Computed values

RPBE ΔSCF on r2SCAN+rVV10 geometries gives a surface Ta atom (bonded to H and 10 Ta, and to Si of the adsorbate; level with the adsorbate-free surface's top heavy atom) beside reacted SiH2Cl2 (split into SiH (on Ta), H (on Ta) and 2 × Cl (on Ta)) on bare Ta(110) (coverage 0.81 per nm²) (remark: its lab check passed, but had no case like this; other products may be lower) a core-level Ta 4f7/2 binding energy (from the Fermi level, calibrated to one measured line) of 21.80 eV and a core-level Ta 4f7/2 binding-energy shift (relative to the substrate's own line) of 0.23 eV. PBEsol ΔSCF on r2SCAN+rVV10 geometries predicts that a surface Ta atom (bonded to 5 N, and to Cl of the adsorbate; 0.5 Å below the adsorbate-free surface's top heavy atom; one of 3 alike) beside reacted GaCl3 (split into Cl2Ga (on Ta) and Cl (on Ta)) on adsorbate-free cubic-phase TaN(100) with structural distortion (adsorbed at a surface density of 0.65 × 10¹⁴ per cm²) (remark: its lab check passed, but had no case like this; the thin slab distorts; the surface is metastable, as it has a lower form; the slab is probably too thin, so it may be 0.4 eV off; its calibration, in a metal, may not carry over; other products may be lower) has a core-level Ta 4f7/2 binding energy (from the Fermi level, calibrated to one measured line) of 23.85 eV.